Calculated properties

MACE-MPA-0 (machine-learned potential) gives Ti2AgCu3 (space group P3m1, #156) an elastic constant C44 of 29.01 GPa and a Poisson's ratio (Hill average) of 0.417.

r²SCAN gives a (010) slab of Ti2NbMo3 (space group Amm2, #38) (4.4 Å thick film) a surface energy of 2.48 J/m2.

MACE-MPA-0 (machine-learned potential) predicts that a (100) slab of Rb2PdP2 (space group Cmcm, #63) (13.0 Å thick film) has a surface energy of 0.28 J/m2.

HSE06 predicts that a neutral Cd vacancy (V_Cd) (site 4 of 4) in Cd4Hg2S3Se3 (space group Pmm2, #25) (24-atom cell, μ_i = μ_i(pure element)) (remark: doubtful: it includes the strain energy of another functional's geometry) has a formation energy of 4.91 eV.

r²SCAN gives ZrPtGa2 (space group Pnma, #62) a formation energy of -0.84 eV/atom.

PET-OMat-S (machine-learned potential) gives ordered GeS0.2Se0.6Te0.2 (space group R3m, #160) a formation energy of -0.19 eV/atom.

In experiments on CoPt3 (L1_2 ordered, Pm-3m), the ordered moment is 1.64 μB (for Co, bulk, chemically ordered, polarized neutron scattering). PBEsol gives CoPt3 (space group Pmmm, #47) a density of states within about 0.4 eV of the Fermi level of 1.262 states/eV per atom, a spin polarisation near the Fermi level of -24.03 %, a shear modulus (Hill average) of 100.1 GPa, a Young's modulus (Hill average) of 266.9 GPa, a largest spin moment on one atom of 1.964 μB and a Poisson's ratio (Hill average) of 0.333.

r²SCAN gives S-site Sb (Sb_S) (next to 1 In, 2 Mg and 1 Sc) in MgScInS4 (space group Imma, #74) (1/16 substitution) a lattice constant a of 7.514 Å, a lattice constant b of 7.653 Å, a lattice constant c of 10.93 Å, a mean distance from the doped site to its 4 nearest neighbours of 2.805 Å and a change in volume per atom of 2.685 %.

WC predicts that ZnAuAg3 (space group Cm) (remark: doubtful: it includes the strain energy of another functional's geometry) has an energy of mixing from Au2Ag3 and Zn2Ag3 in the C2/m structure of -19.66 meV/atom.

SCAN+rVV10 predicts that the (010) surface of SrCa2Te3 (space group Immm) (16.1 Å film) has an ionization potential of 4.81 eV.

HSE06 predicts that a neutral Au vacancy (next to 8 Au and 4 V) in VAu6Ag (space group P4/mmm) (32-atom cell, from the pure elements) (remark: doubtful: it includes the strain energy of another functional's geometry) has a formation energy of 0.58 eV.

r²SCAN+rVV10 gives Al-site Cu (Cu_Al) in D0c Pt3Al (1/8 substitution) a substitution energy of 2.79 eV.

HSE06 predicts that an atomically thin sheet of TeSe2 has a computed widest gap near the Fermi level of 0.933 eV and a computed gap between filled and empty levels of 0.933 eV.

vdW-DF-cx gives Pt-site Li (Li_Pt) (next to 3 Pt and 3 Te) in Pt2Te3 (space group C2/m, #12) (1/12 substitution) a density of states within about 0.4 eV of the Fermi level of 0.375 states/eV per atom.

r²SCAN+SOC gives a (001) slab of Ti2W2C3 (space group C2/m, #12) (10.3 Å thick film) (remark: doubtful: it includes the strain energy of another functional's geometry) a surface energy of 2.74 J/m2.

PBEsol predicts that Ag3AuO6 (space group P1, #1) has a hole mass (harmonic mean over directions) of 2.584 m_e and an energy of mixing from Ag2O3 and Au2O3 in the Fdd2 structure of -9.530 meV/atom.

SevenNet-0 (machine-learned potential) gives an atomically thin sheet of NbTi2Te6 (space group C2/m, #12) (number of layers: 1) (remark: doubtful: it includes the strain energy of another functional's geometry) a formation energy of -0.65 eV/atom.

MACE-MPA-0 (machine-learned potential) predicts that RhCuAg7 (space group Imm2) has a formation energy of 0.10 eV/atom.

r²SCAN gives In-site Cd (Cd_In) (next to 4 Ga and 8 In) in In6GaBi (space group P4/mmm, #123) (1/24 substitution) a density of states within about 0.4 eV of the Fermi level of 0.418 states/eV per atom.

LDA gives a (10-10) slab of Sc3Ga (space group P6_3/mmc, #194) (10.7 Å thick film) a density of states within about 0.2 eV of the Fermi level of 1.629 states/eV per atom.

HSE06 predicts that a (010) slab of CsAuSe3 (space group C2/c, #15) (13.1 Å thick film) has an electron affinity of 3.42 eV.

HSE06 predicts that the (010) surface of Ca3Pd2Sn3 (space group C2/m) (4.6 Å film) has a computed band gap of 0.00 eV.

r²SCAN predicts that a (10-10) slab of Ni3Cu5In4 (space group P-3m1, #164) (11.1 Å thick film) has a work function of 4.45 eV.

HSE06+D3(BJ) predicts that Hf2TaSe3Te3 (space group Cm, #8) has a computed band gap of 0.00 eV.